## Ba₂SrMoO₆ in No. 148
DFT (r2SCAN) results
crystal density: 5.84 g/cm3
cohesive energy: 5.72 eV per atom

## LiHfIrGe in No. 216
DFT (PBE) results
crystal density: 12.18 g/cm3
energy above the lowest-energy combination of other phases: -39 meV/atom
cohesive energy: 5.50 eV per atom

## Tl4TeO5 in P21
r2SCAN+rVV10 results
crystal density: 9.41 g/cm3
energy above the lowest-energy combination of other phases: 30 meV/atom
cohesive energy: 3.57 eV per atom

## MgAu₂RhO₄ in No. 10
DFT (r2SCAN) results
crystal density: 9.82 g/cm3
energy above the lowest-energy combination of other phases: -33 meV/atom
electronic density of states at the Fermi level N(E_F): 0.59 per eV per atom

## CaLa₂Os in No. 62
DFT (r2SCAN) results
crystal density: 6.87 g/cm3
energy above the lowest-energy combination of other phases: 56 meV/atom
cohesive energy: 4.60 eV per atom
electronic density of states at the Fermi level N(E_F): 0.80 per eV per atom

## beta-RuP4 in P-1
r2SCAN+rVV10 results
crystal density: 4.82 g/cm3
energy above the lowest-energy combination of other phases: -47 meV/atom
cohesive energy: 4.71 eV per atom
expt.: density = 4.84 g/cm³ (h (triclinic), 298 K, X-ray density)

## PdCr₂O₄ in No. 141
r2SCAN+U results
crystal density: 5.90 g/cm3
energy above the lowest-energy combination of other phases: 192 meV/atom
electronic density of states at the Fermi level N(E_F): 0.26 per eV per atom

## MnIrAl in No. 194
DFT (r2SCAN) results
crystal density: 10.65 g/cm3
energy above the lowest-energy combination of other phases: 87 meV/atom
cohesive energy: 5.28 eV per atom
electronic density of states at the Fermi level N(E_F): 0.42 per eV per atom

## Mn₂CrSbO₆ in No. 146
r2SCAN+U results
crystal density: 5.55 g/cm3
energy above the lowest-energy combination of other phases: -2 meV/atom

## KCaSb in No. 216
DFT (r2SCAN) results
crystal density: 2.85 g/cm3
energy above the lowest-energy combination of other phases: 147 meV/atom
cohesive energy: 2.67 eV per atom

## LiCaAs in No. 62
r2SCAN+rVV10 results
crystal density: 3.34 g/cm3
energy above the lowest-energy combination of other phases: -85 meV/atom
cohesive energy: 3.54 eV per atom

## SrCoReO₆ in No. 129
r2SCAN+U results
crystal density: 6.13 g/cm3
energy above the lowest-energy combination of other phases: 131 meV/atom

## Tl₂VO₃ in No. 11
r2SCAN+U results
crystal density: 7.82 g/cm3
energy above the lowest-energy combination of other phases: 80 meV/atom

## Cs₂TiWN₄ in No. 82
DFT (PBE) results
crystal density: 5.54 g/cm3
energy above the lowest-energy combination of other phases: -45 meV/atom
cohesive energy: 5.34 eV per atom

## Cs₆RbPdTe₂ in No. 2
DFT (PBE) results
crystal density: 3.38 g/cm3
energy above the lowest-energy combination of other phases: 47 meV/atom
cohesive energy: 1.94 eV per atom

## Tb₄MnNi₃Si₄ in No. 6
DFT (r2SCAN) results
crystal density: 7.73 g/cm3
energy above the lowest-energy combination of other phases: 15 meV/atom
electronic density of states at the Fermi level N(E_F): 0.42 per eV per atom